Simulation summary

crystal, theory, remark, energy of the broken-symmetry singlet relative to the quintet [kJ/mol]
gaseous [MoBr4]2, ωB97M-V//PBE0-D3(BJ), a ground state's spin is unsure, 1.6